Within WC, the (0001) surface plane of Co-Cu compound CoCu2 [#164] (6.3 Å film) is found to have a density of states within about 0.2 eV of the Fermi energy of 1.127 states/eV per atom, a spin polarisation of the electronic states near the Fermi level of -67.12 % and a maximum spin magnetic moment on a single atom of 1.609 Bohr magnetons.
Within vdW-DF-cx, the (100) surface of orthorhombic PtSi [Pnma] (11.2 Å film) is found to have a density of states within about 0.2 eV of the Fermi energy of 0.273 states/eV per atom.
Within PBEsol, the (001) surface of NiO [Fm-3m] (8.2 Å film) (remark: doubtful) is found to have a density of states within about 0.2 eV of the Fermi energy of 1.026 states/eV per atom.
Within PBE+rVV10L, a free-standing 2D crystal of TiSnS2Se2 [#12] (2 layers) is found to have a density of states within about 0.2 eV of the Fermi energy of 0.237 states/eV per atom.
Within r2SCAN, the (0001) surface of δ-Pd2Al3 [P-3m1] (15.7 Å film) is found to have a density of states within about 0.2 eV of the Fermi energy of 0.215 states/eV per atom.
Within PBEsol, the (001) surface plane of vanadium gallium sulfide (V4GaS8) [#216] (9.6 Å film) is found to have a density of states within about 0.2 eV of the Fermi energy of 0.531 states/eV per atom, a spin polarisation of the electronic states near the Fermi level of -0.35 % and a maximum spin magnetic moment on a single atom of 0.969 Bohr magnetons.
Within PBE, the (010) surface plane of PtNiGeSi [#11] (3.6 Å film) is found to have a density of states within about 0.2 eV of the Fermi energy of 0.482 states/eV per atom.
Within MS2, the (0001) surface plane of 2H-Ag (11.8 Å film) is found to have a density of states within about 0.2 eV of the Fermi energy of 0.299 states/eV per atom.
The (10-10) surface plane of titanium tantalum carbide (TiTaC2) [#166] (5.4 Å film) was studied in PBEsol, where its density of states within about 0.2 eV of the Fermi energy equals 0.638 states/eV per atom.
cubic VC was studied in r2SCAN+rVV10, where its density of states within about 0.2 eV of the Fermi energy equals 0.541 states/eV per atom and its average vF equals 4.886 10⁵ m/s.
Within r2SCAN, the (11-20) surface plane of ordered Hf0.5Zr0.5C [#187] (6.7 Å film) is found to have a density of states within about 0.2 eV of the Fermi energy of 0.453 states/eV per atom.
Within PBEsol, the (001) surface plane of Ti-Au compound TiAu4 [#87] (7.9 Å film) is found to have a density of states within about 0.2 eV of the Fermi energy of 0.636 states/eV per atom.
Within PBEsol, the (110) surface plane of Ti-Co compound TiCo [#221] (6.2 Å film) is found to have a density of states within about 0.2 eV of the Fermi energy of 0.747 states/eV per atom and a maximum spin magnetic moment on a single atom of 0.201 Bohr magnetons.
Within PBE, the (11-20) surface plane of Fe-Mo compound FeMo2 [#164] (10.9 Å film) is found to have a density of states within about 0.2 eV of the Fermi energy of 0.839 states/eV per atom, a spin polarisation of the electronic states near the Fermi level of -2.55 % and a maximum spin magnetic moment on a single atom of 2.453 Bohr magnetons.
Within PBE, the (010) surface plane of hafnium zirconium molybdenum carbide (HfZr2MoC4) [#8] (4.9 Å film) is found to have a density of states within about 0.2 eV of the Fermi energy of 0.454 states/eV per atom.
HfZr2CN2 [#71] was studied in WC, where its density of states within about 0.2 eV of the Fermi energy equals 0.271 states/eV per atom.
The (10-10) surface plane of δ-Ni2Al3 (7.0 Å film) was studied in PBE, where its density of states within about 0.2 eV of the Fermi energy equals 0.394 states/eV per atom.
The (110) surface plane of Rh-Co compound RhCo4 [#87] (11.9 Å film) was studied in r2SCAN, where its density of states within about 0.2 eV of the Fermi energy equals 0.783 states/eV per atom, its spin polarisation of the electronic states near the Fermi level equals -66.70 % and its maximum spin magnetic moment on a single atom equals 2.168 Bohr magnetons.
Within PBEsol, the (100) surface plane of Ca-Ag compound CaAg [#63] (6.1 Å film) is found to have a density of states within about 0.2 eV of the Fermi energy of 0.575 states/eV per atom.
tantalum boride (TaB) [#225] was studied in PBE, where its density of states within about 0.2 eV of the Fermi energy equals 0.186 states/eV per atom and its average vF equals 6.123 10⁵ m/s.
Within PBEsol, the (100) surface plane of lanthanum gold antimonide (LaAuSb2) [#129] (8.8 Å film) (remark: doubtful) is found to have a density of states within about 0.2 eV of the Fermi energy of 0.397 states/eV per atom.
Within optB86b-vdW, vanadium tungsten silicide (VWSi4) [#12] is found to have a density of states within about 0.2 eV of the Fermi energy of 0.338 states/eV per atom.
The (010) surface plane of WGeSi [#8] (4.6 Å film) was studied in PBEsol, where its density of states within about 0.2 eV of the Fermi energy equals 0.677 states/eV per atom.
The (010) surface plane of yttrium thallium germanide (YTlGe) [#63] (10.3 Å film) was studied in PBE (remark: doubtful), where its density of states within about 0.2 eV of the Fermi energy equals 0.532 states/eV per atom.
The (111) surface plane of fluorite-type CoSi2 [#225] (15.4 Å film) was studied in PBE, where its density of states within about 0.2 eV of the Fermi energy equals 0.470 states/eV per atom.
Within PBE, cobalt nickel silicide (CoNi2Si6) [#164] is found to have a density of states within about 0.2 eV of the Fermi energy of 0.174 states/eV per atom.
Within AM05, a (100) thin film of tungsten phosphide (WP) (about 9 Å thick, with Sb for the outermost P) is found to have a density of states within about 0.2 eV of the Fermi energy of 0.624 states/eV per atom.
The (110) surface of Mo3MnAl2 [P4mm] (8.7 Å film) was studied in PBE (remark: doubtful), where its density of states within about 0.2 eV of the Fermi energy equals 0.703 states/eV per atom.
Within PBEsol, the (100) surface plane of Ni-Zn-Al compound NiZnAl4 [#97] (6.0 Å film) is found to have a density of states within about 0.2 eV of the Fermi energy of 0.415 states/eV per atom.
A sheet of Al2SbAs [P4mm] (2 layers) was studied in PBE+D3(BJ), where its density of states within about 0.2 eV of the Fermi energy equals 0.092 states/eV per atom.
YTiGe [P4/nmm] was studied in PBE, where its density of states within about 0.2 eV of the Fermi energy equals 1.058 states/eV per atom.
A (11-20) thin film of Pt-Ni-Al compound PtNiAl3 (about 8 Å thick) was studied in r2SCAN, where its density of states within about 0.2 eV of the Fermi energy equals 0.322 states/eV per atom.